First-principles data

Within r2SCAN ΔSCF on r2SCAN+rVV10 geometries, a C atom (in C6H18HfN3; bonded to 2 H, N and C; one of 2 alike) of the adsorbed product of the step N-Hf(NEtMe)3* + NH3 → N-Hf(NH2)(NEtMe)2* + HNEtMe (earlier: Hf(NEtMe)4 binds at N-H and loses NEtMe as HNEtMe) on β-Si$_{3}$N$_{4}$ (0001) facet functionalized with NH$_{2}$ at 6.0/nm² and NH at 6.0/nm² (adsorbed at a surface density of 0.67 × 10¹⁴ per cm²) (remark: not checked against measurements; the product may have lower forms) is found to have a core-level C 1s binding-energy shift (relative to C bonded to 2 H, N and C in gaseous Hf(NEtMe)4) of -1.66 eV, an initial-state part of the C 1s shift (relative to C bonded to 2 H, N and C in gaseous Hf(NEtMe)4) of -0.83 eV and a final-state (screening) part of the C 1s shift (relative to C bonded to 2 H, N and C in gaseous Hf(NEtMe)4) of -0.83 eV.